Relaxed structures from a DFT study of Ge on Mg's site in MgZnO2 (Pmc21)

They can include metastable forms and reference structures, such as a clean host or a free molecule. Learned potentials proposed many of the starting structures, and made any amorphous part.

A periodic cell (GeMg15O32Zn16, charge +2), relaxed in r2SCAN with forces of up to 0.29 eV/Å left:
64
Lattice="-6.5291 5.614 5.1527 -6.5291 5.614 -5.1527 -6.5291 -5.614 5.1527" pbc="T T T"
Mg -9.795 4.661 -2.569
Mg -6.526 4.654 -2.544
O -8.158 3.756 -2.005
O -4.894 3.756 -2.006
O -9.785 6.54 -1.986
Mg -9.773 0.939 -0.009
Mg -3.278 0.938 -0.008
Mg -6.527 0.975 0.011
Zn -8.153 3.749 -0.012
Zn -4.902 3.748 -0.013
Zn -11.438 3.822 -0.017
Mg -13.055 6.578 0.005
Mg -9.795 6.561 -0.001
Zn -11.34 9.319 -0.026
O -11.574 1.776 0.528
O -8.181 1.876 0.591
O -4.871 1.875 0.59
O -13.056 4.694 0.623
O -9.803 4.677 0.595
O -6.526 4.715 0.609
O -11.425 7.487 0.594
O -13.052 10.473 0.563
Mg -9.785 -0.952 2.584
Mg -6.526 -0.94 2.556
Zn -8.151 1.871 2.576
Zn -4.903 1.869 2.576
Mg -6.526 4.621 2.561
Mg -13.056 4.672 2.6
Mg -9.79 4.657 2.567
Zn -14.682 7.478 2.589
Zn -11.43 7.478 2.588
Zn -14.691 1.869 2.659
Zn -11.421 1.871 2.659
O -14.691 3.742 3.15
O -8.144 -1.869 3.174
O -4.908 -1.869 3.174
O -13.055 0.918 3.154
O -9.797 0.927 3.168
O -6.527 0.922 3.185
O -11.419 3.743 3.15
O -8.154 3.764 3.174
O -4.897 3.763 3.173
O -16.337 6.529 3.182
O -13.055 6.541 3.191
O -9.774 6.53 3.183
Ge -6.524 -4.675 5.137
Zn -8.144 -1.794 5.135
Mg -13.056 0.954 5.131
Zn -8.235 3.707 5.128
Zn -14.681 3.755 5.149
Zn -11.431 3.755 5.15
Mg -9.786 0.948 5.153
O -8.005 -3.839 5.68
O -9.78 -0.938 5.745
O -14.679 1.855 5.74
O -11.432 1.855 5.74
O -8.155 1.874 5.748
O -13.056 4.702 5.742
O -16.32 4.702 5.764
O -9.789 4.7 5.763
Mg -9.79 -0.957 7.718
Zn -14.755 1.911 7.692
Zn -11.356 1.912 7.691
O -13.054 0.914 8.497

A periodic cell (GeMg15O32Zn16, charge +1, atomic moments summing to 0.6 μB), relaxed in r2SCAN with forces of up to 0.20 eV/Å left:
64
Lattice="-6.5291 5.614 5.1527 -6.5291 5.614 -5.1527 -6.5291 -5.614 5.1527" pbc="T T T"
Mg -9.796 4.66 -2.57
Mg -6.526 4.654 -2.541
O -8.16 3.757 -2.002
O -4.892 3.757 -2.002
O -9.789 6.532 -1.978
Mg -9.77 0.944 -0.01
Mg -3.282 0.944 -0.009
Mg -6.526 0.976 0.006
Zn -11.438 3.804 -0.019
Zn -8.155 3.754 -0.01
Zn -4.897 3.754 -0.01
Mg -13.055 6.584 0.001
Mg -9.798 6.567 0
Zn -11.351 9.337 -0.021
O -11.528 1.801 0.553
O -8.173 1.876 0.587
O -4.879 1.875 0.588
O -13.055 4.707 0.617
O -9.802 4.689 0.595
O -6.526 4.715 0.609
O -11.425 7.489 0.592
O -13.056 10.423 0.58
Mg -9.786 -0.954 2.583
Mg -6.526 -0.947 2.557
Zn -8.151 1.867 2.574
Zn -4.901 1.867 2.575
Mg -6.526 4.618 2.562
Mg -13.055 4.67 2.591
Mg -9.793 4.654 2.565
Zn -14.68 7.479 2.587
Zn -11.43 7.479 2.587
Zn -14.688 1.866 2.653
Zn -11.421 1.866 2.653
O -14.688 3.748 3.15
O -8.148 -1.868 3.163
O -4.904 -1.868 3.164
O -13.055 0.911 3.175
O -9.79 0.919 3.175
O -6.526 0.914 3.184
O -11.423 3.748 3.15
O -8.158 3.76 3.167
O -4.894 3.759 3.168
O -16.325 6.522 3.181
O -13.055 6.534 3.189
O -9.785 6.522 3.182
Ge -6.526 -4.675 5.139
Zn -8.143 -1.81 5.132
Mg -13.055 0.957 5.146
Zn -8.231 3.723 5.132
Zn -14.677 3.757 5.148
Zn -11.434 3.757 5.148
Mg -9.783 0.953 5.153
O -8.052 -3.813 5.705
O -9.779 -0.926 5.748
O -14.683 1.858 5.734
O -11.426 1.859 5.735
O -8.155 1.875 5.745
O -13.056 4.712 5.745
O -16.312 4.708 5.766
O -9.799 4.708 5.766
Mg -9.789 -0.96 7.717
Zn -14.748 1.895 7.697
Zn -11.364 1.896 7.697
O -13.055 0.909 8.445

A periodic cell (GeMg39O80Zn40, charge +2), relaxed in r2SCAN:
160
Lattice="13.0582 0 0 6.5291 5.614 -10.3053 6.5291 11.228 5.1527" pbc="T T T"
Mg 9.802 4.643 -7.708
Mg 16.312 4.642 -7.708
Mg 6.528 4.654 -7.663
Mg 13.059 4.652 -7.722
Zn 11.436 7.493 -7.714
Zn 14.675 7.491 -7.714
Mg 9.804 10.285 -7.712
Mg 13.057 10.28 -7.72
Mg 16.31 10.286 -7.713
Mg 19.586 10.295 -7.704
Zn 8.157 7.487 -7.601
Zn 17.946 7.487 -7.602
O 17.951 9.367 -7.161
O 21.22 9.367 -7.161
O 6.524 6.529 -7.115
O 9.785 6.53 -7.14
O 13.055 6.525 -7.123
O 16.324 6.527 -7.137
O 11.427 9.368 -7.135
O 14.687 9.367 -7.135
O 13.056 12.155 -7.117
O 16.313 12.157 -7.115
O 19.586 12.159 -7.116
O 22.858 12.155 -7.114
Zn 11.436 3.741 -5.16
Zn 14.68 3.737 -5.158
Zn 14.778 14.93 -5.173
Zn 24.394 14.93 -5.17
Zn 4.886 3.727 -5.142
Zn 8.166 3.727 -5.143
Mg 6.526 6.555 -5.114
Mg 9.806 6.557 -5.146
Mg 13.056 6.567 -5.149
Mg 16.305 6.557 -5.144
Zn 8.165 9.362 -5.142
Zn 11.428 9.354 -5.142
Zn 14.679 9.354 -5.141
Zn 17.943 9.362 -5.142
Mg 9.801 12.179 -5.141
Mg 13.059 12.172 -5.147
Mg 16.316 12.18 -5.141
Mg 19.588 12.193 -5.146
Zn 17.969 14.972 -5.133
Zn 21.207 14.973 -5.139
O 6.527 4.675 -4.556
O 9.802 4.68 -4.553
O 16.312 4.68 -4.55
O 8.168 7.469 -4.586
O 11.427 7.469 -4.562
O 14.685 7.469 -4.561
O 17.943 7.47 -4.585
O 19.584 10.307 -4.574
O 11.442 13.104 -4.551
O 14.675 13.105 -4.551
O 17.948 13.092 -4.565
O 21.229 13.094 -4.565
O 13.058 16.087 -4.562
O 13.058 4.688 -4.547
O 9.793 10.307 -4.55
O 13.055 10.309 -4.536
O 16.316 10.307 -4.55
O 16.315 15.933 -4.526
O 19.589 15.938 -4.538
O 22.859 15.935 -4.526
Zn 4.909 1.86 -2.566
Zn 8.155 1.861 -2.565
Zn 11.347 1.904 -2.603
Zn 14.775 1.904 -2.601
Mg 6.528 4.646 -2.577
Mg 9.788 4.665 -2.581
Mg 13.058 4.671 -2.586
Mg 16.328 4.665 -2.578
Zn 8.161 7.48 -2.583
Zn 11.425 7.487 -2.571
Zn 14.682 7.487 -2.57
Zn 17.945 7.48 -2.582
Mg 9.796 10.264 -2.574
Mg 13.059 10.265 -2.564
Mg 16.321 10.264 -2.574
Mg 19.588 10.261 -2.599
Zn 11.432 13.083 -2.553
Zn 14.693 13.083 -2.553
Zn 17.959 13.086 -2.579
Zn 21.226 13.086 -2.58
O 4.889 3.743 -1.987
O 8.168 3.744 -1.989
O 11.434 3.742 -1.975
O 14.682 3.742 -1.974
O 6.525 6.525 -1.994
O 9.792 6.527 -1.97
O 13.054 6.524 -1.955
O 16.316 6.527 -1.969
O 8.158 9.36 -1.996
O 11.425 9.362 -1.977
O 14.692 9.363 -1.977
O 17.959 9.361 -1.996
O 9.796 12.139 -1.973
O 13.062 12.14 -1.958
O 16.328 12.14 -1.973
O 19.592 12.132 -1.994
O 11.426 14.977 -1.994
O 14.688 14.978 -1.994
O 17.961 14.966 -1.984
O 21.214 14.965 -1.982
Mg 3.284 0.937 0.012
Mg 9.776 0.937 0.011
Ge 13.059 0.942 0.004
Mg 6.531 0.969 0.022
Zn 4.909 3.752 0
Zn 8.155 3.754 -0.003
Zn 11.435 3.834 -0.015
Zn 14.69 3.835 -0.014
Mg 6.53 6.573 -0.017
Mg 9.786 6.577 0.004
Mg 13.059 6.595 0.016
Mg 16.332 6.577 0.005
Zn 8.165 9.363 -0.01
Zn 11.431 9.356 0.011
Zn 14.696 9.356 0.012
Zn 17.964 9.363 -0.01
Mg 9.794 12.173 -0.007
Mg 13.062 12.173 0.015
Mg 16.33 12.174 -0.007
Mg 19.591 12.174 -0.039
O 1.488 1.782 0.549
O 11.571 1.782 0.548
O 4.878 1.871 0.598
O 8.183 1.873 0.598
O 3.259 4.681 0.614
O 6.531 4.703 0.608
O 9.806 4.681 0.612
O 13.062 4.695 0.621
O 8.154 7.483 0.588
O 11.417 7.471 0.601
O 14.702 7.471 0.601
O 17.964 7.483 0.589
O 9.79 10.309 0.607
O 13.062 10.304 0.619
O 16.337 10.31 0.605
O 19.593 10.329 0.625
O 11.419 13.076 0.6
O 14.704 13.077 0.601
O 17.977 13.073 0.609
O 21.205 13.071 0.611
Zn 4.898 7.477 2.572
Zn 8.154 7.478 2.57
Zn 11.421 7.492 2.59
Zn 14.693 7.491 2.59
Mg 6.53 10.23 2.568
Mg 9.804 10.264 2.569
Mg 13.059 10.267 2.59
Mg 16.316 10.264 2.568
O 8.159 9.38 3.181
O 11.422 9.373 3.187
O 14.696 9.373 3.184
O 17.959 9.38 3.183
O 9.782 12.134 3.206
O 13.061 12.142 3.201
O 16.339 12.134 3.205
O 19.589 12.134 3.356

A periodic cell (GeMg15O32Zn16), relaxed in r2SCAN with forces of up to 0.15 eV/Å left:
64
Lattice="-6.5291 5.614 5.1527 -6.5291 5.614 -5.1527 -6.5291 -5.614 5.1527" pbc="T T T"
O -6.532 4.8 -4.399
Mg -6.53 4.694 -2.388
O -8.195 3.743 -2.022
O -4.864 3.744 -2.025
O -9.819 6.515 -1.997
Mg -9.844 0.968 0.004
Mg -6.529 0.977 0.003
Mg -3.214 0.966 0.007
Zn -11.449 3.728 0.006
Zn -8.22 3.709 -0.044
Zn -4.839 3.709 -0.046
Mg -9.851 6.56 -0.035
Zn -11.441 9.381 0.007
O -6.529 4.551 0.43
O -8.197 1.841 0.581
O -4.86 1.842 0.581
O -13.057 4.709 0.584
O -9.819 4.688 0.599
O -11.458 7.498 0.574
O -11.517 1.827 0.718
Mg -6.529 4.617 2.421
Mg -9.777 -0.959 2.549
Mg -3.281 -0.961 2.547
Mg -6.529 -0.974 2.571
Zn -8.16 1.872 2.568
Zn -4.9 1.872 2.569
Mg -13.058 4.682 2.556
Mg -9.767 4.68 2.576
Zn -14.695 7.477 2.568
Zn -11.423 7.478 2.567
Zn -14.667 1.866 2.753
Zn -11.45 1.866 2.751
O -14.7 3.799 3.128
O -11.417 3.8 3.129
O -8.161 -1.883 3.172
O -4.897 -1.884 3.172
O -9.768 0.902 3.16
O -6.529 0.907 3.157
O -8.131 3.762 3.165
O -4.928 3.761 3.166
O -13.058 6.546 3.181
O -16.345 6.553 3.181
O -9.77 6.556 3.183
O -13.058 0.935 3.354
Ge -6.528 -4.676 5.054
Mg -9.737 0.945 5.121
Mg -6.53 0.961 5.124
Zn -14.703 3.809 5.113
Zn -11.417 3.808 5.112
Zn -8.135 -1.887 5.159
Zn -8.15 3.764 5.158
Mg -13.059 0.962 5.383
O -14.807 1.936 5.599
O -11.311 1.935 5.602
O -8.13 1.884 5.728
O -16.35 4.723 5.738
O -9.769 4.721 5.736
O -9.767 -0.93 5.751
O -13.059 4.716 5.754
O -8.062 -3.792 5.867
O -13.061 0.919 7.443
Zn -14.716 1.89 7.61
Zn -11.406 1.888 7.613
Mg -9.821 -0.937 7.727

A periodic cell (GeMg39O80Zn40), relaxed in r2SCAN:
160
Lattice="13.0582 0 0 6.5291 5.614 -10.3053 6.5291 11.228 5.1527" pbc="T T T"
Mg 9.779 4.668 -7.719
Mg 13.059 4.676 -7.739
Mg 16.335 4.668 -7.718
Zn 11.417 7.484 -7.701
Zn 14.691 7.485 -7.702
Mg 9.784 10.28 -7.673
Mg 13.057 10.275 -7.714
Mg 16.331 10.277 -7.673
Mg 19.586 10.292 -7.668
Mg 6.529 4.684 -7.592
Zn 8.139 7.495 -7.573
Zn 17.974 7.491 -7.575
O 9.791 6.535 -7.087
O 13.056 6.542 -7.11
O 16.32 6.535 -7.089
O 11.426 9.37 -7.126
O 14.687 9.37 -7.126
O 17.963 9.384 -7.072
O 21.21 9.387 -7.07
O 13.059 12.149 -7.118
O 16.325 12.157 -7.09
O 19.588 12.164 -7.075
O 22.853 12.159 -7.09
O 6.529 6.537 -6.991
Zn 11.417 3.789 -5.187
Zn 14.698 3.786 -5.186
Zn 14.677 14.998 -5.158
Zn 24.497 15.002 -5.155
Zn 4.885 3.734 -5.105
Zn 8.171 3.734 -5.104
Mg 9.798 6.578 -5.112
Mg 13.057 6.572 -5.135
Mg 16.316 6.578 -5.114
Zn 8.147 9.385 -5.066
Zn 11.429 9.359 -5.137
Zn 14.68 9.36 -5.138
Zn 17.967 9.384 -5.069
Mg 13.059 12.192 -5.148
Mg 16.321 12.209 -5.11
Mg 19.588 12.2 -5.094
Mg 22.857 12.21 -5.111
Zn 17.949 14.975 -5.118
Zn 21.23 14.973 -5.118
Mg 6.529 6.569 -5.032
O 11.447 13.131 -4.561
O 14.672 13.129 -4.562
O 19.589 15.94 -4.554
O 6.529 4.679 -4.504
O 9.787 4.715 -4.515
O 13.059 4.703 -4.533
O 16.328 4.715 -4.514
O 8.174 7.487 -4.523
O 11.433 7.483 -4.534
O 14.682 7.483 -4.536
O 17.941 7.486 -4.525
O 9.812 10.326 -4.546
O 13.056 10.324 -4.534
O 16.302 10.325 -4.547
O 19.586 10.338 -4.458
O 17.954 13.103 -4.516
O 21.224 13.102 -4.516
O 16.299 15.938 -4.539
O 22.875 15.94 -4.538
O 13.059 16.027 -4.423
Zn 11.401 1.879 -2.686
Zn 14.719 1.879 -2.685
Zn 4.89 1.865 -2.55
Zn 8.167 1.864 -2.552
Mg 13.059 4.627 -2.563
Mg 9.818 10.264 -2.582
Mg 13.058 10.273 -2.562
Mg 16.299 10.264 -2.582
Zn 11.444 13.112 -2.566
Zn 14.677 13.114 -2.567
Mg 6.528 4.639 -2.533
Mg 9.805 4.642 -2.549
Mg 16.311 4.642 -2.547
Zn 8.18 7.461 -2.534
Zn 11.439 7.469 -2.541
Zn 14.679 7.471 -2.544
Zn 17.934 7.462 -2.537
Mg 19.586 10.284 -2.46
Zn 17.971 13.095 -2.5
Zn 21.206 13.089 -2.501
O 4.888 3.748 -1.952
O 8.169 3.748 -1.955
O 6.527 6.522 -1.954
O 8.197 9.349 -2.009
O 17.918 9.349 -2.007
O 11.439 9.355 -1.967
O 14.678 9.355 -1.966
O 9.826 12.134 -2.005
O 13.06 12.143 -1.953
O 16.293 12.135 -2.006
O 17.952 15.014 -2.017
O 21.222 15.01 -2.017
O 11.429 3.718 -1.946
O 14.687 3.718 -1.944
O 9.811 6.509 -1.934
O 13.059 6.498 -1.94
O 16.304 6.509 -1.934
O 19.587 12.159 -1.874
O 11.421 14.983 -1.946
O 14.695 14.983 -1.945
Ge 13.059 0.946 -0.111
Mg 3.233 0.963 0.026
Mg 6.53 0.972 0.021
Mg 9.825 0.964 0.025
Zn 4.886 3.742 0.037
Zn 8.172 3.742 0.032
Zn 11.45 3.728 0.034
Zn 14.664 3.728 0.038
Mg 9.815 6.537 0.037
Mg 16.303 6.537 0.037
Mg 6.53 6.565 0.023
Mg 13.059 6.555 0.031
Zn 8.215 9.309 -0.027
Zn 11.435 9.349 0.024
Zn 14.68 9.347 0.025
Zn 17.9 9.309 -0.024
Mg 9.836 12.167 -0.04
Mg 13.059 12.175 0.022
Mg 16.283 12.168 -0.041
Mg 19.588 12.18 0.19
O 19.587 10.163 0.44
O 21.325 13.15 0.459
O 17.852 13.151 0.458
O 4.874 1.854 0.611
O 8.185 1.856 0.61
O 6.53 4.686 0.618
O 8.183 7.435 0.607
O 17.935 7.435 0.608
O 11.434 7.466 0.619
O 14.684 7.465 0.62
O 9.803 10.307 0.616
O 13.058 10.306 0.637
O 16.312 10.307 0.617
O 11.438 13.077 0.615
O 14.68 13.076 0.614
O 1.537 1.812 0.721
O 11.523 1.81 0.719
O 3.235 4.661 0.652
O 9.822 4.661 0.651
O 13.057 4.686 0.66
O 19.589 12.144 2.275
Mg 6.53 10.229 2.418
Zn 4.894 7.489 2.596
Zn 8.169 7.487 2.596
Zn 11.428 7.495 2.611
Zn 14.69 7.496 2.612
Mg 9.781 10.29 2.591
Mg 13.058 10.277 2.615
Mg 16.335 10.291 2.592
O 8.135 9.384 3.168
O 11.412 9.381 3.19
O 14.705 9.381 3.19
O 17.982 9.385 3.17
O 9.771 12.164 3.211
O 13.058 12.154 3.205
O 16.346 12.165 3.21

A periodic cell (GeMg15O32Zn16, charge +2), relaxed in HSE06:
64
Lattice="-6.5291 5.614 5.1527 -6.5291 5.614 -5.1527 -6.5291 -5.614 5.1527" pbc="T T T"
Mg -9.793 4.665 -2.57
Mg -6.526 4.663 -2.542
O -8.155 3.76 -2.005
O -4.897 3.76 -2.005
O -9.784 6.544 -1.985
Mg -9.772 0.933 -0.011
Mg -3.28 0.934 -0.011
Mg -6.526 0.974 0.01
Zn -11.442 3.817 -0.025
Zn -8.152 3.75 -0.013
Zn -4.9 3.75 -0.013
Mg -13.055 6.582 0.001
Mg -9.798 6.561 0.002
Zn -11.335 9.326 -0.029
O -11.586 1.765 0.525
O -8.182 1.877 0.588
O -4.87 1.877 0.588
O -13.055 4.695 0.616
O -9.808 4.673 0.591
O -6.526 4.711 0.617
O -11.427 7.494 0.594
O -13.056 10.483 0.559
Mg -9.788 -0.949 2.583
Mg -6.526 -0.94 2.556
Zn -8.15 1.871 2.573
Zn -4.902 1.872 2.573
Mg -6.526 4.621 2.571
Mg -13.055 4.672 2.596
Mg -9.794 4.657 2.565
Zn -14.676 7.482 2.589
Zn -11.434 7.483 2.589
Zn -14.686 1.868 2.666
Zn -11.424 1.868 2.666
O -14.689 3.74 3.149
O -11.421 3.74 3.149
O -8.147 -1.869 3.17
O -4.905 -1.869 3.17
O -13.055 0.92 3.168
O -9.797 0.93 3.167
O -6.526 0.923 3.179
O -8.158 3.763 3.173
O -4.894 3.763 3.172
O -16.327 6.529 3.181
O -13.055 6.539 3.189
O -9.783 6.529 3.181
Ge -6.526 -4.681 5.136
Zn -8.139 -1.797 5.128
Mg -13.055 0.95 5.143
Zn -8.247 3.712 5.123
Zn -14.673 3.752 5.148
Zn -11.437 3.752 5.148
Mg -9.783 0.947 5.155
O -7.995 -3.849 5.677
O -9.774 -0.941 5.743
O -14.68 1.854 5.748
O -11.431 1.854 5.748
O -8.154 1.88 5.747
O -13.055 4.702 5.741
O -16.313 4.698 5.762
O -9.798 4.699 5.762
Mg -9.787 -0.957 7.718
Zn -14.765 1.909 7.698
Zn -11.346 1.909 7.698
O -13.055 0.917 8.511

A periodic cell (GeMg15O32Zn16), relaxed in HSE06 with forces of up to 0.12 eV/Å left:
64
Lattice="-6.5291 5.614 5.1527 -6.5291 5.614 -5.1527 -6.5291 -5.614 5.1527" pbc="T T T"
O -6.529 4.796 -4.364
Mg -6.528 4.686 -2.354
O -8.195 3.734 -1.986
O -4.861 3.734 -1.986
O -9.82 6.517 -1.967
Mg -9.844 0.959 0.039
Mg -6.528 0.969 0.036
Mg -3.212 0.959 0.039
Zn -11.45 3.721 0.038
Zn -8.214 3.707 -0.01
Zn -4.843 3.707 -0.01
Mg -13.057 6.568 0.004
Mg -9.849 6.555 -0.004
Zn -11.442 9.377 0.041
O -6.528 4.548 0.472
O -8.198 1.838 0.612
O -4.858 1.838 0.612
O -13.057 4.7 0.617
O -9.822 4.677 0.629
O -11.457 7.494 0.606
O -11.541 1.809 0.735
Mg -6.528 4.626 2.462
Mg -9.777 -0.962 2.585
Mg -6.528 -0.974 2.603
Mg -3.279 -0.962 2.585
Zn -8.156 1.876 2.597
Zn -4.9 1.876 2.597
Mg -16.346 4.675 2.607
Mg -13.057 4.679 2.592
Mg -9.769 4.675 2.607
Zn -14.694 7.471 2.598
Zn -11.42 7.471 2.597
Zn -14.664 1.862 2.777
Zn -11.45 1.862 2.776
O -8.159 -1.887 3.205
O -4.897 -1.887 3.205
O -9.766 0.904 3.185
O -6.528 0.909 3.188
O -14.698 3.792 3.16
O -11.417 3.791 3.159
O -8.131 3.762 3.2
O -4.925 3.762 3.2
O -16.346 6.55 3.214
O -13.057 6.543 3.213
O -9.768 6.55 3.214
O -13.057 0.933 3.374
Ge -6.529 -4.695 5.109
Mg -9.737 0.941 5.149
Zn -14.702 3.798 5.145
Zn -11.413 3.798 5.144
Zn -8.136 -1.893 5.19
Zn -8.144 3.763 5.194
Mg -13.057 0.961 5.409
O -14.809 1.93 5.633
O -11.305 1.931 5.633
O -9.764 -0.936 5.782
O -8.128 1.88 5.759
O -16.348 4.715 5.771
O -13.057 4.706 5.784
O -9.767 4.715 5.77
O -8.046 -3.804 5.889
O -13.057 0.924 7.457
Zn -14.713 1.884 7.641
Zn -11.4 1.884 7.641

A periodic cell (GeMg15O32Zn16, charge +1, net moment 1 μB), relaxed in HSE06:
64
Lattice="-6.5291 5.614 5.1527 -6.5291 5.614 -5.1527 -6.5291 -5.614 5.1527" pbc="T T T"
Mg -9.791 4.664 -2.572
Mg -6.526 4.666 -2.535
O -8.155 3.758 -2.003
O -4.897 3.758 -2.004
O -9.787 6.539 -1.98
Mg -9.772 0.935 -0.013
Mg -3.28 0.935 -0.012
Mg -6.526 0.973 0.006
Zn -11.441 3.807 -0.022
Zn -8.157 3.751 -0.01
Zn -4.895 3.751 -0.01
Mg -9.797 6.564 0.002
Zn -11.349 9.336 -0.023
O -11.567 1.776 0.536
O -8.178 1.874 0.586
O -4.874 1.874 0.586
O -13.055 4.706 0.612
O -9.806 4.681 0.593
O -6.526 4.707 0.612
O -11.426 7.494 0.59
O -13.055 10.467 0.569
Mg -9.79 -0.95 2.581
Mg -6.526 -0.944 2.558
Zn -8.154 1.868 2.572
Zn -4.898 1.868 2.572
Mg -6.526 4.617 2.564
Mg -13.055 4.671 2.589
Mg -9.792 4.657 2.565
Zn -14.677 7.482 2.584
Zn -11.433 7.482 2.584
Zn -14.685 1.867 2.657
Zn -11.425 1.868 2.657
O -8.151 -1.867 3.166
O -4.901 -1.866 3.166
O -13.055 0.919 3.183
O -9.795 0.925 3.172
O -6.526 0.92 3.176
O -14.689 3.745 3.151
O -11.422 3.745 3.151
O -8.158 3.758 3.17
O -4.894 3.758 3.17
O -16.323 6.528 3.179
O -13.055 6.537 3.186
O -9.788 6.528 3.179
Ge -6.526 -4.677 5.137
Zn -8.14 -1.807 5.13
Mg -6.526 0.971 5.149
Zn -8.233 3.722 5.13
Zn -14.673 3.752 5.149
Zn -11.437 3.752 5.149
Mg -9.785 0.95 5.155
Mg -13.055 0.953 5.153
O -8.014 -3.838 5.688
O -9.775 -0.934 5.745
O -14.683 1.858 5.745
O -11.428 1.858 5.746
O -8.155 1.88 5.743
O -13.055 4.707 5.744
O -16.311 4.7 5.761
O -9.799 4.7 5.762
Mg -9.789 -0.957 7.718
Zn -14.751 1.9 7.702
Zn -11.359 1.9 7.702
O -13.055 0.907 8.49

A periodic cell (GeMg15O32Zn16, charge +2), relaxed in DD-RSH-CAM with forces of up to 0.16 eV/Å left:
64
Lattice="-6.5291 5.614 5.1527 -6.5291 5.614 -5.1527 -6.5291 -5.614 5.1527" pbc="T T T"
Mg -9.791 4.672 -2.573
Mg -6.526 4.674 -2.534
O -8.153 3.767 -2.009
O -4.899 3.767 -2.009
O -9.781 6.543 -1.981
Mg -9.768 0.922 -0.016
Mg -3.283 0.922 -0.016
Mg -6.526 0.965 0.007
Zn -8.154 3.749 -0.011
Zn -4.898 3.749 -0.011
Zn -11.442 3.821 -0.027
Mg -9.797 6.556 0.002
Zn -11.335 9.327 -0.031
O -11.597 1.756 0.517
O -8.183 1.868 0.582
O -4.869 1.868 0.582
O -13.055 4.699 0.614
O -9.807 4.675 0.595
O -6.526 4.708 0.626
O -11.426 7.49 0.588
O -13.055 10.494 0.563
Mg -9.79 -0.942 2.58
Mg -6.526 -0.932 2.556
Zn -8.153 1.869 2.572
Zn -4.899 1.869 2.572
Mg -6.527 4.619 2.574
Mg -13.055 4.679 2.59
Mg -9.796 4.663 2.565
Zn -14.675 7.485 2.587
Zn -11.436 7.485 2.587
Zn -14.682 1.868 2.67
Zn -11.428 1.868 2.669
O -14.687 3.745 3.147
O -11.423 3.745 3.147
O -8.149 -1.862 3.165
O -4.903 -1.862 3.165
O -13.055 0.922 3.18
O -9.801 0.929 3.172
O -6.526 0.925 3.181
O -8.16 3.766 3.168
O -4.892 3.766 3.168
O -16.326 6.53 3.183
O -13.055 6.538 3.19
O -9.784 6.531 3.183
Ge -6.526 -4.688 5.135
Zn -8.139 -1.793 5.125
Mg -13.056 0.942 5.15
Mg -6.526 0.965 5.15
Zn -8.246 3.713 5.122
Mg -9.784 0.942 5.155
Zn -14.672 3.752 5.151
Zn -11.439 3.752 5.151
O -7.984 -3.857 5.669
O -9.774 -0.939 5.748
O -14.68 1.849 5.747
O -11.431 1.848 5.747
O -8.154 1.876 5.74
O -13.055 4.702 5.747
O -16.314 4.698 5.764
O -9.797 4.697 5.763
Mg -9.785 -0.951 7.718
Zn -14.765 1.91 7.701
Zn -11.346 1.91 7.701
O -13.055 0.912 8.524

A periodic cell (GeMg15O32Zn16), relaxed in DD-RSH-CAM:
64
Lattice="-6.5291 5.614 5.1527 -6.5291 5.614 -5.1527 -6.5291 -5.614 5.1527" pbc="T T T"
O -6.529 4.808 -4.356
Mg -9.806 4.66 -2.564
Mg -6.528 4.694 -2.353
O -8.193 3.741 -1.986
O -4.863 3.741 -1.986
O -9.825 6.52 -1.961
Mg -9.844 0.945 0.035
Mg -3.212 0.945 0.035
Mg -6.528 0.957 0.031
Zn -11.455 3.724 0.037
Zn -8.211 3.704 -0.008
Zn -4.846 3.704 -0.008
Mg -9.853 6.547 -0.005
Mg -13.057 6.562 0.003
Zn -11.435 9.376 0.038
O -6.528 4.537 0.479
O -8.201 1.829 0.604
O -4.855 1.829 0.604
O -13.057 4.701 0.623
O -9.825 4.672 0.628
O -11.459 7.49 0.603
O -11.552 1.797 0.745
Mg -6.528 4.651 2.465
Mg -9.779 -0.953 2.588
Mg -6.528 -0.965 2.602
Zn -8.155 1.876 2.593
Zn -4.902 1.876 2.593
Mg -16.342 4.682 2.602
Mg -13.057 4.684 2.594
Mg -9.773 4.682 2.602
Zn -14.696 7.475 2.599
Zn -11.419 7.475 2.599
Zn -14.667 1.86 2.794
Zn -11.448 1.859 2.793
O -8.159 -1.879 3.202
O -4.898 -1.878 3.202
O -9.761 0.906 3.192
O -6.528 0.913 3.191
O -14.698 3.796 3.162
O -11.416 3.795 3.162
O -8.134 3.769 3.193
O -4.923 3.768 3.193
O -13.057 6.545 3.212
O -16.348 6.551 3.212
O -9.766 6.551 3.212
O -13.057 0.931 3.379
Ge -6.528 -4.703 5.148
Mg -9.733 0.933 5.148
Zn -14.704 3.797 5.149
Zn -11.41 3.797 5.149
Zn -8.13 -1.89 5.189
Zn -8.151 3.762 5.19
Mg -13.057 0.95 5.407
O -14.816 1.925 5.622
O -11.298 1.925 5.622
O -9.761 -0.942 5.781
O -8.126 1.877 5.755
O -16.349 4.712 5.777
O -13.057 4.704 5.787
O -9.765 4.713 5.777
O -8.034 -3.818 5.898
O -13.057 0.935 7.411
Zn -14.707 1.886 7.634
Zn -11.407 1.887 7.634
